First-principles data

formula; symmetry; system; functional; average volume per atom [Å3/atom]
TaVMoO8; P1; ordering with P1 symmetry, 100% of pairs unlike; DFT-PBEsol; 13.3
NaFeVF6; P321; -; PBE+U; 12.8
Ga2AlSb3; Imm2; uniaxial [100] strain of -3%; PET-OMat-S (machine-learned potential); 29.6
Ta3SbSe10; Pmm2; -; SevenNet-l3i5 (machine-learned potential); 31.4
Zr4TaC5; I4/mmm; uniaxial [100] strain of -0.8%; SevenNet-0 (machine-learned potential); 12.7
ordered Ga0.5Sc0.25In0.25N; P2/m; -; DFT-r2SCAN; 10.7
ordered Ge0.5Si4.5C; P3m1; (0001) biaxial strain, ε = +2.25%; GFN1-xTB (tight binding); 19.3
YLu3Ni4Sb4; P-43m; -; DFT-PBEsol; 19.9
Nb4CN3; P-3m1; (11-20) biaxial strain, ε = -2.4%; DFT-PBE; 10.6
TlScS2; P63/mmc; -1% biaxial strain in the (0001) plane; RPBE; 24.2
Ga5AlSb6; Cm; -; PET-OMat-S (machine-learned potential); 30.1
W3Ru3AlSi2; P-62m; -; PET-OMat-S (machine-learned potential); 14.4
ordered Si0.125Ge0.875; Amm2; uniaxial [010] strain of +1%; GFN1-xTB (tight binding); 24.2
InAlPBi; R3m; -; DFT-r2SCAN; 28.5
InGaNAs; P3m1; -; optB88-vdW; 20.1
Ge2As2Te5; P-3m1; at a pressure of 2 GPa; DFT (LDA); 25.5